GaAs, substitutional nitrogen on the arsenic site adjacent to substitutional oxygen on the arsenic site, charge 0, spin 1/2, about Cs symmetry, nucleus: Ga with 1 N at 2.03 Å and 3 As at 2.48 to 2.50 Å, 3.38 Å from the atom with the most spin by r²SCAN on HSE06 geometries (remark: this charge is never the stable one) -> net spin on the atom (in its Voronoi cell) 0.014 electrons
gaseous Pd(OH)(dmap)⁺, doublet, cation of: (1-dimethylamino-2-propoxo)(hydroxo)palladium by ωB97X-D3(BJ) (remark: the ion is at best metastable) -> Hirshfeld charge on the Pd atom 0.88 e, Hirshfeld charge on the hydroxo ligand -0.22 e, Hirshfeld charge on the 1-dimethylamino-2-propoxo ligand 0.34 e, Hirshfeld spin population on the Pd atom 0.43, Hirshfeld spin population on the hydroxo ligand 0.21, Hirshfeld spin population on the 1-dimethylamino-2-propoxo ligand 0.36
Si2N2O [Cmc21], antisite nitrogen on the oxygen sublattice adjacent to antisite oxygen on the nitrogen sublattice, charge +1, spin 1/2, about C1 symmetry, nucleus: N with 3 Si at 1.70 to 1.74 Å, 2.68 Å from the atom with the most spin by r²SCAN on HSE06 geometries (remark: in a test radical the isotropic part was over 25% off the all-electron value) -> isotropic ¹⁴N hyperfine coupling a 9.32 MHz, axial ¹⁴N hyperfine coupling b (A∥ = a + 2b) 3.66 MHz
C [Fd-3m], substitutional chromium, charge -1, spin 1/2, about D2d symmetry, nucleus: Cr with 12 C at 1.78 to 2.57 Å, part of the defect and with the most spin by PBEsol on HSE06 geometries (remark: not checked against measurements) -> quadrupole coupling eQVzz/h of ⁵³Cr -21.2 MHz
W(110)-(2×1)-O surface, 0.5 ML O in threefold hollows, gain peak (mostly the C-H stretch of CH3 bonded to N; the lower in wavenumber of 2 such) in the infrared difference spectrum (after less before, reacting groups only, field normal to the surface, 20 cm-1 line width) of the step SiMe3(NMe2) → SiMe3* + NMe2*, cell area 1.1 nm² by r²SCAN+rVV10 (remark: not checked against measurements; the product may have lower forms) -> infrared intensity gained (per cell, as that of one line of the same height) 5.0 km/mol
Si, substitutional platinum adjacent to the lithium interstitial, charge 0, spin 1/2, about C1 symmetry, nucleus: Si with 4 Si at 2.34 to 2.36 Å, 3.81 Å from the atom with the most spin by r²SCAN on HSE06 geometries (remark: the ground state is unsure; the isotropic part lacks core polarization) -> isotropic ²⁹Si hyperfine coupling a -31.2 MHz, axial ²⁹Si hyperfine coupling b (A∥ = a + 2b) -4.24 MHz
In_4 adsorbed on C54-phase TiSi2(001), clean surface by r²SCAN+rVV10 (remark: the thin slab distorts; the surface is metastable, as it has a lower form; this method missed its lab check; reactions weren't searched for, so a lower one may exist) -> energy of a form that breaks surface bonds, relative to the lowest intact form 0.06 eV
CH3CH2I adsorbed on the Ir(111) surface precovered with 11.6 × 10^14 F atoms/cm², surface cell area 1.03 nm² by rev-vdW-DF2 -> net Bader charge on the adsorbate 0.71 e, work function change on adsorption -1.83 eV, highest harmonic wavenumber of the adsorbate 3071 cm-1
Pd(111) with 3.8 Cl per nm² on its terrace, etch step *PdCl + *Cl → PdCl2(g) (the Pd is an adatom, and takes Cl from the terrace), 1.05 nm² cell by RPBE//r²SCAN+rVV10 (remark: not checked against measurements; its electronic state is in doubt; the saddle may be that of another motion) -> activation barrier 0.01 eV, reverse barrier (from the adsorbed products) 0.42 eV
NiSi [Pnma], tungsten atoms randomly occupying nickel lattice sites, 12.0 defects per 100 lattice sites, i.e. 24% of the Ni sublattice, static lattice, directionally averaged by LDA + Kubo-Greenwood on PBEsol geometries (remark: a cell changed shape, which a film might not allow) -> residual resistivity 199 μΩ cm, residual resistivity per defect concentration 17 μΩ cm per % of sites
β-Si3N4, substitutional hafnium on the silicon site adjacent to a nitrogen vacancy defect, charge -1, on the N site with 3 Si at 1.73 Å, atom: N with 2 Si at 1.68 to 1.69 Å and 1 Hf at 2.05 Å, 2.1 Å from the defect by r2SCAN (remark: the vacancy's electrons may be shared out unevenly) -> Bader charge of N (ground state) -2.15 e, change in the Bader charge of N (from the perfect crystal) 0.16 e
acidic Si–O hydrolysis (cluster: Si(OH)3-OSi(OH)3, model for: SiO2, etchant: aq. H3O⁺), explicit solvation by 6 further H2O, 1 mol dm⁻³ etchant, by an associative mechanism by B3LYP-D4/C-PCM (remark: this method missed its lab check; a lower path may exist; probably too high, as the hydronium must stay beside the bond) -> Gibbs energy rise at 25 °C (between the two points that set ωB97M-V's barrier) 78.8 kJ/mol
4H-SiC, substitutional beryllium on the carbon site, 4H, +1 charge state, spin-3/2, quasi-cubic (k) C site, C3v point symmetry by DD-PBE0 on HSE06 geometries (remark: such values missed their lab check; this charge is never the stable one; not corrected for spin contamination; values under 150 MHz may be the supercell's) -> zero-field splitting D (spin-spin part only) -94 MHz, size of the zero-field splitting E (spin-spin part only) 0.00 MHz
ordered Hf0.5Zr0.5O2 [Pc], substitutional fluorine on the oxygen site adjacent to substitutional strontium on the hafnium site, polar orthorhombic phase, Hf and Zr in alternate (001) planes, charge 0, spin 1/2, on the O site with 2 Hf and 1 Zr at a mean 2.11 Å, about C1 symmetry, nucleus: Hf with 7 O at 2.09 to 2.19 Å, 2.12 Å from the atom with the most spin by r²SCAN on HSE06 geometries (remark: this charge is never the stable one; the defect's images may have set the spin's place; the isotropic part lacks core polarization) -> isotropic ¹⁷⁷Hf hyperfine coupling a -15.5 MHz, axial ¹⁷⁷Hf hyperfine coupling b (A∥ = a + 2b) -0.42 MHz
cleavage of the Ga-O bond in Ga(OH)2(H2O)-OSi(OH)3 (a model cluster for Ga silicate) by aqueous HF, 3 additional explicit water molecules, 1 M etchant, pathway in which the metal first binds the incoming group by r²SCAN-D4/SMD//B3LYP-D4 (remark: this method missed its lab check; the metal has fewer neighbors than in many solids, so may react far more easily than its film; the metal may hold too few waters; ωB97M-V's barriers on metals are below measured ones; forms with a further bridge, which can be much lower, were left out) -> Gibbs energy barrier at 25 °C (largest rise from the reactants or any minimum reached first) 30.8 kJ/mol, log10 of the Eyring rate per bond in s⁻¹ (25 °C, 1 mol/L of etchant) 7.4
Pd2Si [P-62m], vacancy-assisted copper migration, at a Pd lattice site with a paired Pd vacancy, rich limits bounded by the pure elements or by spontaneously forming vacancies, no competing compounds included by r2SCAN (remark: this method missed its lab check; diffusion in real samples may be far faster) -> activation energy of diffusion with equilibrium vacancies (Pd-rich) 2.45 eV, activation energy of diffusion with equilibrium vacancies (Si-rich) 1.41 eV
bixbyite In2O3 [Ia-3], substitutional selenium on the oxygen site, overall spin moment 1 μB when the defect charge is +3, 0 μB when it is +2, metastable arrangement when it is +3 by HISS (remark: it has rearranged away from the named sites; one charge is never the lowest (negative U); the host itself traps this carrier about as well; this method missed its lab check) -> transition level above valence band (+3/+2) 0.35 eV, transition level below conduction band (+3/+2) 3.20 eV
B4C [Cm], argon interstitial, growth conditions chosen to minimise the dopant's formation energy, Ar chemical potential 0 eV referenced to the element by r²SCAN with HSE06 band edges (remark: a lower state may be missing; not checked against measurements) -> formation energy with Fermi level at valence band top (charge +1) 10.35 eV, formation energy with Fermi level at valence band top (charge -1) 15.26 eV
GaSb (F-43m) with Be on 6.25% of the Ga sites (1.1×10²¹ cm⁻³), periodic array of neutral dopants, at the undoped r2SCAN+rVV10 lattice, no spin-orbit coupling by TASK on r²SCAN geometries (remark: not checked against measurements) -> shift of the valence band edge on doping (aligned at the host's cores) 0.093 eV, spectral weight kept by the valence band edge 99 %, share of the valence band edge on Be 0.9 %, shift of the conduction band edge on doping (aligned at the host's cores) 0.183 eV, spectral weight kept by the conduction band edge 97 %, share of the conduction band edge on Be 1.3 %
[Mn(C4H4O6)(H2O)4]+ in aqueous media, octahedral, quintet, ligand bound by 1 alcohol O and 1 carboxyl O, protonated at alcohol O and carboxyl O; ligand, in any protonation state: L-tartrate by B3LYP-D4/C-PCM with no outer waters -> O-H bond length of the most positive H 0.973 Å, zero-point energy 503.4 kJ/mol, coordination number of Mn 6
reaction Ti(N(CH3)2)3Cp(g) + SiCl4(g) → TiSi(s) + 4 C2H4(g) + 3 HCN(g) + 4 HCl(g) by r²SCAN+rVV10//rev-vdW-DF2 (remark: this method missed its lab check, putting depositions too far uphill) -> electronic reaction energy 12.05 eV, reaction free energy with each gas at 1 bar (200 °C) 4.53 eV, reaction free energy with each gas at 1 bar (300 °C) 3.15 eV, reaction free energy with each gas at 1 bar (400 °C) 1.78 eV
AlN, substitutional platinum on the aluminum site, charge +2, spin 1/2, about Cs symmetry, nucleus: Al with 4 N at 1.87 to 1.96 Å, 3.25 Å from the atom with the most spin, mean of 2 alike by DD-PBE0 on HSE06 geometries -> quadrupole coupling eQVzz/h of ²⁷Al 5.77 MHz, net spin on the atom (in its Voronoi cell) 0.003 electrons
Zn2SiO4 with an amorphous structure, reaction Si-O + H2 → Si-H + H-O of one molecule with one Si-O bond, for one 1.6 Å Si–O bond chosen for a low-energy transition state, attacked Si bonded to 4 O, leaving O bonded to 1 Si and 1 Zn with a bond angle of 109° by r²SCAN+rVV10 (remark: this method missed its lab check on reaction energies; a learned potential made the glass; other bonds change too; the search is unsure in glasses with a metal; reducing the cations instead may be far more favourable) -> free energy of reaction (each gas at 1 bar, 25 °C) 1.00 eV, free energy of reaction (each gas at 1 bar, 400 °C) 1.51 eV, free energy of reaction (each gas at 1 bar, 900 °C) 2.19 eV
a-Al2O3/β-Ga2O3(-201), O atom (bonded to 3 Al at 1.76 to 1.84 Å; 2.2 Å from the defect's centre; 2.8 Å into the amorphous Al2O3 from the interface) at an O vacancy (charge +2; 4.4 Å into the amorphous Al2O3 from the interface) in a stack by HSE06 (remark: one small model of the interface; the glass has partly ordered) -> intrinsic-atomic-orbital (IAO) charge of O (ground state) -0.88 e